Simulation summary

At the PBEsol level, silver aluminum germanide (AgAlGe) [Ama2, no. 40] shows a net magnetic moment of 0.00 μB/atom.
According to r²SCAN, the Fe-Pd-Cu-In compound FePd₅CuIn [P4/mmm, no. 123] has a net magnetic moment of 0.53 μB/atom.
At the r²SCAN level, the La-Pd-Al compound LaPd₅Al₂ [I4/mmm, no. 139] shows a net magnetic moment of 0.00 μB/atom.
At the r2SCAN+rVV10 level, LaTcB2 [Amm2] shows a net magnetic moment of 0.00 μB/atom.
At the r2SCAN+rVV10 level, CdCsIBr₂ [P4/mmm, no. 123] shows a net magnetic moment of 0.00 μB/atom.
At the r²SCAN level, Heusler InZrAu₂ shows a net magnetic moment of 0.00 μB/atom.
At the r²SCAN level, potassium zirconium telluride (KZr₂Te₃) [P-6m2, no. 187] (remark: the magnetic order is undecided) shows a net magnetic moment of 0.18 μB/atom.
According to r2SCAN+rVV10, CsAsO2 [C2/m] has a net magnetic moment of 0.00 μB/atom.
At the r2SCAN+rVV10 level, scheelite-type CaMoO4 [I41/a] shows a net magnetic moment of 0.00 μB/atom.
According to r²SCAN, the Pd-Be compound Pd₃Be [Pnma, no. 62] has a net magnetic moment of 0.00 μB/atom.
At the r²SCAN level, the Ba-Pb compound BaPb₃ [Pm-3m, no. 221] shows a net magnetic moment of 0.00 μB/atom.
At the HSE06 level, rubidium sodium tin oxide (RbNaSn₂O₃) [R32, no. 155] shows a net magnetic moment of 0.00 μB/atom.
At the r2SCAN+rVV10 level, AlNbO4 [Pbcn] shows a net magnetic moment of 0.00 μB/atom.
At the r²SCAN level, Mg₄CaSiSb₂ [R-3m, no. 166] shows a net magnetic moment of 0.00 μB/atom.
According to PBEsol, the Sr-In compound Sr₉In₅ [P4/mmm, no. 123] has a net magnetic moment of 0.00 μB/atom.
At the PBEsol level, CrB-type YSi [Cmcm] shows a net magnetic moment of 0.00 μB/atom.
At the r²SCAN level, the Sr-Ir-Al compound Sr₂IrAl [P-6m2, no. 187] shows a net magnetic moment of 0.00 μB/atom.
At the r²SCAN level, Tl2PtI6 [Fm-3m] shows a net magnetic moment of 0.00 μB/atom.
At the r²SCAN level, the Ac-Ir compound Ac₃Ir [P-3m1, no. 164] shows a net magnetic moment of 0.00 μB/atom.
At the PBEsol level, the Rb-Pd-Pb compound RbPdPb [P2₁/m, no. 11] shows a net magnetic moment of 0.00 μB/atom.
According to r2SCAN+rVV10, RbTlO2 [R-3m] has a net magnetic moment of 0.00 μB/atom.
According to r2SCAN+rVV10, cesium lanthanum cadmium telluride (CsLaCdTe₃) [Cmcm, no. 63] has a net magnetic moment of 0.00 μB/atom.
According to r²SCAN, the Ca-Cu-Bi compound CaCuBi [P6₃mc, no. 186] has a net magnetic moment of 0.00 μB/atom.
According to r²SCAN, the Li-Hg-Al compound Li₂HgAl [P4/mmm, no. 123] has a net magnetic moment of 0.00 μB/atom.
According to r2SCAN+rVV10, In2O2(C4O4) [C2/m] has a net magnetic moment of 0.00 μB/atom.
At the r2SCAN+rVV10 level, Y₃CI₃ [P2₁/m, no. 11] shows a net magnetic moment of 0.00 μB/atom.
According to PBEsol, the Sr-Ca-Pd compound SrCa₂Pd [Cmcm, no. 63] has a net magnetic moment of 0.00 μB/atom.
According to r²SCAN, the Ba-Pt-Bi compound BaPtBi [P6₃/mmc, no. 194] has a net magnetic moment of 0.00 μB/atom.
According to r²SCAN, yttrium titanium oxide (Y₂Ti₃O₉) [P-3c1, no. 165] has a net magnetic moment of 0.00 μB/atom.
At the r²SCAN level, Zr₂MgCN₂ [P-3m1, no. 164] shows a net magnetic moment of 0.00 μB/atom.
According to r2SCAN+rVV10, Rb3GeS3 [C2/m] has a net magnetic moment of 0.00 μB/atom.
At the r²SCAN level, rubidium silver tantalum oxide (RbAgTa₂O₆) [Fm-3m, no. 225] shows a net magnetic moment of 0.00 μB/atom.